{"compound": "InLa12Y3", "space_group": "P4/mmm", "system": "neutral In self-interstitial (In_i), 32-atom simulation cell", "method": "r²SCAN", "density of states within about 0.4 eV of the Fermi level [states/eV per atom]": 1.247}
{"compound": "As2SSc4Se", "space_group": "P2/m", "system": "neutral Sc vacancy defect (v_Sc) (next to 3 As, 2 S and 1 Se), 32-atom simulation cell", "method": "r²SCAN", "density of states within about 0.4 eV of the Fermi level [states/eV per atom]": 0.310}
{"compound": "1T-NbS2", "space_group": "P-3m1", "system": "Sb substituting for S, 1 in 18", "method": "r2SCAN+D3(BJ)", "density of states within about 0.4 eV of the Fermi level [states/eV per atom]": 0.472}
{"compound": "Zr3TiPd12", "space_group": "P-3m1", "method": "HSE", "density of states within about 0.4 eV of the Fermi level [states/eV per atom]": 0.187, "energy of mixing from TiPd3 and ZrPd3 in the P63/mmc structure [meV/atom]": 5.841}
{"compound": "Hf2Ni4Si4Ti", "space_group": "Immm", "method": "GGA-PBEsol", "density of states within about 0.4 eV of the Fermi level [states/eV per atom]": 0.426}
{"compound": "Bi3La7N2", "space_group": "I4/mmm", "method": "HSE", "density of states within about 0.4 eV of the Fermi level [states/eV per atom]": 0.614}
{"compound": "PuRh2Si2", "space_group": "I4/mmm", "system": "Ga-for-Si substitution (Ga_Si), on 1 of 10 sublattice sites", "method": "HSE", "remark": "not the ground state", "density of states within about 0.4 eV of the Fermi level [states/eV per atom]": 0.322, "spin polarisation near the Fermi level [%]": 5.63, "net spin moment of the cell [μB]": 26.41, "largest spin moment on one atom [μB]": 4.855}
{"compound": "HfZr2Cr2N5", "space_group": "C2/m", "system": "neutral N vacancy (next to 2 Cr, 1 Hf and 3 Zr), 30-atom cell", "method": "r²SCAN", "density of states within about 0.4 eV of the Fermi level [states/eV per atom]": 0.314, "spin polarisation near the Fermi level [%]": 17.69, "net spin moment of the cell [μB]": 17.25, "largest spin moment on one atom [μB]": 2.880}
{"compound": "CuPd3Se6", "space_group": "R3", "system": "Fe-for-Pd substitution (Fe_Pd) (site 1 of 3), on 1 of 12 sublattice sites", "method": "BEEF-vdW", "density of states within about 0.4 eV of the Fermi level [states/eV per atom]": 0.550}
{"compound": "CuHfTi", "space_group": "P4/mmm", "system": "Ta-for-Hf substitution (Ta_Hf), on 1 of 8 sublattice sites", "method": "SG4", "density of states within about 0.4 eV of the Fermi level [states/eV per atom]": 0.768}
{"compound": "Ca3Mg4Sr", "space_group": "P4/mmm", "system": "Zr-for-Ca substitution (Zr_Ca) (site 1 of 3), 8.33% Zr doping", "method": "GGA-PBEsol", "density of states within about 0.4 eV of the Fermi level [states/eV per atom]": 0.875}
{"compound": "AuInSb", "space_group": "P3m1", "system": "neutral In vacancy defect (v_In), 27-atom simulation cell", "method": "LDA", "density of states within about 0.4 eV of the Fermi level [states/eV per atom]": 0.508}
{"compound": "β-LiSn", "system": "neutral Sn vacancy defect (v_Sn) (site 2 of 2), 24-atom simulation cell", "method": "r²SCAN", "density of states within about 0.4 eV of the Fermi level [states/eV per atom]": 0.254}
{"compound": "Co11IrPd12", "space_group": "P3m1", "method": "r²SCAN", "density of states within about 0.4 eV of the Fermi level [states/eV per atom]": 0.811, "spin polarisation near the Fermi level [%]": -61.89, "largest spin moment on one atom [μB]": 2.192}
{"compound": "In2Pt3", "space_group": "P6_3/mmc", "system": "Ge-for-In substitution (Ge_In) (site 1 of 3), on 1 of 16 sublattice sites", "method": "GGA-PBEsol", "density of states within about 0.4 eV of the Fermi level [states/eV per atom]": 0.224}
{"compound": "Au3Pd", "space_group": "P6_3/mmc", "method": "HSE", "remark": "doubtful", "density of states within about 0.4 eV of the Fermi level [states/eV per atom]": 0.256}
{"compound": "CTa2", "space_group": "Pnma", "method": "LAK", "density of states within about 0.4 eV of the Fermi level [states/eV per atom]": 0.208}
{"compound": "Co4Ge4Nb3", "space_group": "Immm", "method": "SG4", "density of states within about 0.4 eV of the Fermi level [states/eV per atom]": 0.704}
{"compound": "Bi3La8SeTe4", "space_group": "R-3m", "method": "rev-vdW-DF2", "density of states within about 0.4 eV of the Fermi level [states/eV per atom]": 0.488}
{"compound": "AgMoZr6", "space_group": "C2/m", "method": "HSE", "density of states within about 0.4 eV of the Fermi level [states/eV per atom]": 0.838}
{"compound": "Al4HfSc", "space_group": "F-43m", "system": "neutral Sc-on-Al antisite (Sc_Al), 48-atom simulation cell", "method": "GGA-PBEsol", "density of states within about 0.4 eV of the Fermi level [states/eV per atom]": 0.488}
{"compound": "Co3NbRu3Ta", "space_group": "P-4m2", "system": "Ir-for-Ru substitution (Ir_Ru) (next to 4 Co, 4 Nb and 4 Ru), 16.7% Ir doping", "method": "GGA-PBEsol", "density of states within about 0.4 eV of the Fermi level [states/eV per atom]": 1.044}
{"compound": "Ta2VPd9", "space_group": "P4/mmm", "system": "neutral Pd-on-Ta antisite, 24-atom cell", "method": "LDA", "remark": "not the ground state", "density of states within about 0.4 eV of the Fermi level [states/eV per atom]": 0.659, "spin polarisation near the Fermi level [%]": 47.32, "net spin moment of the cell [μB]": 2.582, "largest spin moment on one atom [μB]": 1.636}
{"compound": "O2PtRh", "space_group": "R-3m", "method": "GGA-PBEsol", "density of states within about 0.4 eV of the Fermi level [states/eV per atom]": 0.187}
{"compound": "rhombohedral CuLaO3", "method": "HLE17", "density of states within about 0.4 eV of the Fermi level [states/eV per atom]": 0.277}
{"compound": "La2MnIr3Si4", "space_group": "P-4m2", "system": "neutral Ir vacancy (4-fold site), 30-atom cell", "method": "MS1", "density of states within about 0.4 eV of the Fermi level [states/eV per atom]": 0.571, "spin polarisation near the Fermi level [%]": -2.69, "net spin moment of the cell [μB]": 10.6, "largest spin moment on one atom [μB]": 3.627}
{"compound": "cubic BaFeO3", "method": "v2-sregTM", "density of states within about 0.4 eV of the Fermi level [states/eV per atom]": 0.247, "spin polarisation near the Fermi level [%]": -15.66, "largest spin moment on one atom [μB]": 3.081}
{"compound": "Fe2Ni5", "space_group": "C2/c", "method": "r²SCAN", "density of states within about 0.4 eV of the Fermi level [states/eV per atom]": 0.832, "spin polarisation near the Fermi level [%]": -66.94, "largest spin moment on one atom [μB]": 3.107}
{"compound": "La2Pt2SbP", "space_group": "P3m1", "method": "r²SCAN", "density of states within about 0.4 eV of the Fermi level [states/eV per atom]": 0.367}
{"compound": "CaO3SrY", "space_group": "C2/m", "method": "r2SCAN-L", "density of states within about 0.4 eV of the Fermi level [states/eV per atom]": 0.206}
{"compound": "AgAs4Ca2Pd3", "space_group": "P-4m2", "system": "Mg-for-Ag substitution (Mg_Ag), on 1 of 4 sublattice sites", "method": "HSE", "density of states within about 0.4 eV of the Fermi level [states/eV per atom]": 0.294}
{"compound": "C5Mo2Si3", "space_group": "Cm", "method": "HSE", "density of states within about 0.4 eV of the Fermi level [states/eV per atom]": 0.188}